With r2SCAN+rVV10, we obtain for the Ru2TaGe(112) surface (I4/mmm) a specific surface energy of 1.76 J m⁻².
Calculations on Sc5Hf5Si6 (Amm2) with r2SCAN yield an elongation of the Wulff shape of 1.03, a flatness of the Wulff polyhedron of 1.078, a percentage area of the main crystallographic form in the equilibrium habit of 31 %, an area-weighted mean surface energy from the Wulff construction of 1.78 J m⁻², a 5 nm particle formation energy of -0.497 eV atom⁻¹ and a sphericity Ψ of the equilibrium particle shape of 0.95.
Calculations on AgAuSc2O4 (P-3m1) with DD-RSH-CAM with spin-orbit coupling yield a theoretical E_g of 2.77 eV.
Calculations on Ca2CuGa (Pmc2_1) with r2SCAN+rVV10 yield an area-weighted mean surface energy from the Wulff construction of 0.885 J m⁻², a percentage area of the main crystallographic form in the equilibrium habit of 25 %, a flatness of the Wulff polyhedron of 1.03, an elongation of the Wulff shape of 1.11, a sphericity Ψ of the equilibrium particle shape of 0.95 and a 5 nm particle formation energy of -0.123 eV atom⁻¹.
Calculations on the (112) surface of CsLiUF8 (I-4) with r2SCAN yield a specific surface energy of 0.13 J m⁻².
Calculations on ZrTi2 (P6/mmm) (ISPIN = 1) with r2SCAN+rVV10 yield a density of 5.40 g/cc, a crystal binding energy relative to isolated atoms of 5.23 eV atom⁻¹ and a DOS(E_F) of 0.983 per eV per atom.
With r2SCAN (on a learned potential's structures, which DFT didn't relax again where its forces were small, with any size correction from that potential's own relaxations), we obtain for BaY2O4 (Pnma) an activation barrier for oxygen vacancy migration in three dimensions of 1.38 eV.
With the study of doping limits (r2SCAN+rVV10, against HSE06's band edges), we obtain for Dy2O2(CN2) (P-3m1) an E_C − E_F at the n-type doping limit of 1.42 eV and a p-type doping limit relative to the valence band maximum of 1.90 eV.
With r2SCAN+rVV10, we obtain for In31TcTe16Se32 (Cm) a shear modulus μ of 11 GPa and a Young's modulus of elasticity of 27 GPa.
Calculations on Ce5CO4 (I4/m) with r2SCAN yield a volume per atom of 16.3 Å3/atom.
With HSE06, we obtain for AgFe8Ga7Te8O48 (P312) a density of 6.16 g/cc and a formation energy with respect to competing phases of 100 meV atom⁻¹.
Calculations on MnCo2In8 (Cmmm) with r2SCAN yield a spin-spiral stabilization energy relative to the most stable collinear configuration of 0.0 meV per magnetic atom, a spin-spiral twist rate q of 0 ° per nm and a departure from collinearity between the closest mutually rotated neighbouring moments in the spiral of 0.00 degrees.
Calculations on ordered Hf1.5Zr0.5N (C2/m) with r2SCAN yield a bulk elastic modulus of 179 GPa.
With r2SCAN+rVV10, we obtain for ordered AgGa0.5Al0.5O2 (P-3m1) a magnetic moment per atom of 0.00 Bohr magnetons per atom.
Calculations on Y3CBi (Pm-3m) with r2SCAN yield a density of 6.82 g/cc, a formation energy with respect to competing phases of 22 meV atom⁻¹, a crystal binding energy relative to isolated atoms of 5.14 eV atom⁻¹ and a DOS(E_F) of 0.58 per eV per atom.
With r2SCAN+rVV10, we obtain for Gd2C (R-3m) a monolayer ionization potential of 3.58 eV, a vacuum-level shift from one side of a freestanding layer to the other of 0.00 eV, a theoretical bulk-to-monolayer band-gap widening of 0.00 eV, a net magnetic moment per unit area of a freestanding monolayer of 143.4 μB per nm² and an energy of exfoliation of 92.8 meV/Å^2.
With r2SCAN, we obtain for the (10-10) surface of LiGaGe (P63mc) a specific surface energy of 0.75 J m⁻².
With r2SCAN, we obtain for LuPd2Ge (Pnma) a volume per atom of 17.6 Å3/atom.
Calculations on LiAsF6 (R-3) with HSE06 yield a theoretical E_g of 8.41 eV.
With HSE06, we obtain for Cd3TeS2 (Cmc2_1) a theoretical minimum direct energy gap of 1.95 eV and a theoretical band gap in the presence of spin-orbit coupling of 1.80 eV.
With HSE06, we obtain for NdTa3O9 (P21/m) (remark: 4f levels left out) a theoretical minimum direct energy gap of 4.98 eV.
With r2SCAN, we obtain for a C interstitial defect in La3Co (Pnma) an E_b of one added C atom of 0.25 eV, a partial atomic volume of a single added C atom of 3.2 Å³ and a change in total magnetization of the cell upon insertion of one C atom of -0.90 Bohr magnetons.
Calculations on La2ThB6C3 (R-3m) with r2SCAN yield a formation energy per atom of -0.53 eV atom⁻¹.
With r2SCAN, we obtain for CsCuZrSe3 (Cmcm) a lowest formation energy of an A_B + B_A antisite defect pair of 1.98 eV.